{"formula": "Mo (110), bare", "case": "MoCl5 adsorbed on a full inhibitor layer of aniline (bound by aniline → C6H6N* + ½ H2; 2.6 per nm²), lateral cell area: 1.54 nm²", "xc": "optB88-vdW//r²SCAN+rVV10", "remark": "not checked against measurements; the adsorbed precursor is ionized, so this holds only at about one per cell", "molecular adsorption energy (negative if bound) [eV]": -2.09}
{"formula": "W (110), bare", "case": "isopropoxodimethylaluminium adsorbed on a full inhibitor layer of acetic acid (bound by AcOH → C2H3O2* + ½ H2; 7.4 per nm²), less one molecule per cell,, lateral cell area: 1.48 nm²", "xc": "r²SCAN+rVV10", "remark": "not checked against measurements; a better pose may have been missed; the adsorbed precursor has a lower state, perhaps behind a barrier", "molecular adsorption energy (negative if bound) [eV]": -0.46}
{"formula": "a-Si3N4 surface bearing 4.3 NH2 groups and 4.3 NH groups per nm²", "case": "tetrakis(tert-butoxo)hafnium adsorbed on a full inhibitor layer of acetylacetone (enol) (bound by Hacac + NH2* → C5H7O2* + NH3; 3.4 per nm²), lateral cell area: 1.16 nm²", "xc": "r²SCAN+rVV10", "remark": "not checked against measurements; crowded by its periodic images; one patch of a glass that a learned potential made; the slab has a lower form", "molecular adsorption energy (negative if bound) [eV]": -1.01}
{"formula": "bare TiN(100)", "case": "MoCl5 adsorbed on a full inhibitor layer of bis(dimethylamino)dimethylsilane (bound by SiMe2(NMe2)2 → SiC4H12N* + C2H6N*; 1.1 per nm²), less one molecule per cell,, 1.78 nm² cell", "xc": "r²SCAN+rVV10", "remark": "not checked against measurements", "molecular adsorption energy (negative if bound) [eV]": -6.82}
{"formula": "Si0.5Ge0.5(100)-2×1 surface with one hydrogen atom bonded to each end of every dimer", "case": "BCl3 adsorbed, lateral cell area: 1.22 nm²", "xc": "HSE06-D3(BJ)//r²SCAN+rVV10", "remark": "not checked against measurements; one random arrangement of the alloy", "molecular adsorption energy (negative if bound) [eV]": -0.39}
{"formula": "disordered RuO2 layer on Ru(0001), with 3.8 OH per nm² (a model of ruthenium's native oxide)", "case": "RuO4 adsorbed, 1.57 nm² cell", "xc": "optB88-vdW//r²SCAN+rVV10", "remark": "not checked against measurements; a structure isn't fully relaxed; includes a rearrangement of the surface; its electronic state is in doubt; one patch of a glass that a learned potential made", "molecular adsorption energy (negative if bound) [eV]": -1.82}
{"formula": "Cu (111), bare", "case": "tetrakis(dimethylamido)zirconium adsorbed on a full inhibitor layer of butanethiol (bound by BuSH → C4H9S* + ½ H2; 6.1 per nm²), lateral cell area: 1.48 nm²", "xc": "r²SCAN+rVV10", "remark": "not checked against measurements", "molecular adsorption energy (negative if bound) [eV]": -0.46}
{"formula": "low-cristobalite SiO2(101) carrying 4.9 single (non-geminal) silanols per nm²", "case": "MoO2Cl2 adsorbed on a full inhibitor layer of (dimethylamino)trimethylsilane (bound by SiMe3(NMe2) + H* → SiC3H9* + C2H7N; 2.5 per nm²), lateral cell area: 1.63 nm²", "xc": "rev-vdW-DF2//r²SCAN+rVV10", "remark": "not checked against measurements", "molecular adsorption energy (negative if bound) [eV]": -0.30}
{"formula": "a-HfO2 (6.7 OH/nm²)", "case": "(cyclopentadienyl)tris(dimethylamido)hafnium adsorbed on a full inhibitor layer of acetylacetone (enol) (bound by Hacac + OH* → C5H7O2* + H2O; 3.3 per nm²), less one molecule per cell,, lateral cell area: 1.19 nm²", "xc": "HSE06-D3(BJ)//r²SCAN+rVV10", "remark": "not checked against measurements; one patch of a glass that a learned potential made", "molecular adsorption energy (negative if bound) [eV]": -0.80}
{"formula": "hydroxylated m-ZrO2(-111) with 4.5 bridging OH/nm²", "case": "tetrakis(tert-butoxo)hafnium adsorbed, lateral cell area: 1.33 nm²", "xc": "rev-vdW-DF2//r²SCAN+rVV10", "remark": "not checked against measurements; includes a rearrangement of the surface", "molecular adsorption energy (negative if bound) [eV]": -1.98}
{"formula": "amorphous Si2N2O with 1.7 NH2, 3.4 OH and 3.4 NH per nm²", "case": "MoCl5 adsorbed on a full inhibitor layer of (dimethylamino)trimethylsilane (bound by SiMe3(NMe2) + H* → SiC3H9* + C2H7N; 2.5 per nm²), less one molecule per cell,, 1.18 nm² cell", "xc": "optB88-vdW//r²SCAN+rVV10", "remark": "not checked against measurements; one patch of a glass that a learned potential made; the slab has a lower form", "molecular adsorption energy (negative if bound) [eV]": -0.90}
{"formula": "Pt (111), bare", "case": "tricarbonyl(trimethylenemethane)ruthenium adsorbed on a full inhibitor layer of butanethiol (bound by BuSH → C4H9S* + ½ H2; 5.4 per nm²), less one molecule per cell,, lateral cell area: 1.67 nm²", "xc": "r²SCAN+rVV10", "remark": "not checked against measurements", "molecular adsorption energy (negative if bound) [eV]": -0.57}
{"formula": "a-Al2O3 (7.2 OH/nm²)", "case": "bis(tert-butylimido)bis(dimethylamido)molybdenum adsorbed, lateral cell area: 2.22 nm²", "xc": "rev-vdW-DF2//r²SCAN+rVV10", "remark": "not checked against measurements; includes a surface proton's move; one patch of a glass that a learned potential made; the slab has a lower form", "molecular adsorption energy (negative if bound) [eV]": -1.32}
{"formula": "AlN(0001) with 0.75 ML NH2 + 0.25 ML NH3 on the surface Al atoms", "case": "tricarbonyl(trimethylenemethane)ruthenium adsorbed, lateral cell area: 1.00 nm²", "xc": "ωB97M-V//r²SCAN+rVV10", "remark": "not checked against measurements; the polar slab has an unscreened field", "molecular adsorption energy (negative if bound) [eV]": -0.55}
{"formula": "bare (100)-oriented Si surface reconstructed into a p(2×2) pattern of tilted dimers", "case": "GeH4 adsorbed, lateral cell area: 1.18 nm²", "xc": "optB88-vdW//r²SCAN+rVV10", "remark": "not checked against measurements", "molecular adsorption energy (negative if bound) [eV]": -0.48}
{"formula": "a-TiO2 (4.1 OH/nm²)", "case": "bis(ethylcyclopentadienyl)ruthenium adsorbed on a full inhibitor layer of (dimethylamino)trimethylsilane (bound by SiMe3(NMe2) + H* → SiC3H9* + C2H7N; 3.4 per nm²), less one molecule per cell,, lateral cell area: 1.46 nm²", "xc": "optB88-vdW//r²SCAN+rVV10", "remark": "not checked against measurements; one patch of a glass that a learned potential made", "molecular adsorption energy (negative if bound) [eV]": -1.21}
{"formula": "Ru (0001), bare", "case": "triethylaluminium adsorbed on a full inhibitor layer of (dimethylamino)trimethylsilane (bound by SiMe3(NMe2) → SiC5H14N* + ½ H2; 1.9 per nm²), lateral cell area: 1.57 nm²", "xc": "r²SCAN+rVV10", "remark": "not checked against measurements; the inhibitors move aside, over an unknown barrier", "molecular adsorption energy (negative if bound) [eV]": -0.87}
{"formula": "Ir (111), bare", "case": "HfCl4 adsorbed, lateral cell area: 1.02 nm²", "xc": "r²SCAN+rVV10", "molecular adsorption energy (negative if bound) [eV]": -2.29}
{"formula": "bare cubic TaN(100), distorted", "case": "Mo(CO)6 adsorbed, lateral cell area: 1.54 nm²", "xc": "optB88-vdW//r²SCAN+rVV10", "remark": "not checked against measurements; a structure isn't fully relaxed; its electronic state is in doubt; the ideal slab's distortion is peculiar to this cell", "molecular adsorption energy (negative if bound) [eV]": -3.02}